With HSE06, we obtain for a UBi₂O₆(112̄0) slab (space group P3̄m1) (5.8 Å film) a calculated smallest direct gap of 3.224 eV.
With HSE06, we obtain for the (101) surface of V8Au (space group I4/mmm) (5.8 Å film) a work function of 3.79 eV.
Calculations on the (001) surface of Pt5Cu6Zn (space group Immm) (5.7 Å film) with vdW-DF3-opt2 yield a work function of 5.51 eV.
Calculations on a hexagonal close-packed Al(101̄1) slab (19.6 Å film) with CHGNet 0.3.0 (machine-learned potential) yield a surface energy of 0.44 J/m². When Al (fcc, Fm-3m) is measured, the mean surface energy is 1.1 J/m².
With rev-vdW-DF2, we obtain for a neutral magnesium-on-palladium antisite (site 1 of 4) in Mg₂Pd₉Au (space group P4/mmm) (24-atom cell, from the pure elements) (remark: doubtful: it includes the strain energy of another functional's geometry) a formation energy of -1.55 eV.
Calculations on the (100) surface of AgIBr2 (space group C2/m) (7.4 Å film) with PBEsol+D3(BJ) (remark: doubtful: it includes the strain energy of another functional's geometry) yield a surface energy of 0.25 J/m².
With r2SCAN, we obtain for Ge substituting for Sb in InAu2Sb (space group P4/mmm) (1 in 8) a lattice constant a of 3.997 Å, a lattice constant c of 5.702 Å, a mean distance from the doped site to its 6 nearest neighbours of 2.728 Å and a change in volume per atom of -1.097 %.
With PBEsol, we obtain for tin substituting for gallium in Mo₂Ga₂C (space group P6₃/mmc) (1 in 16) a substitution energy of 0.21 eV.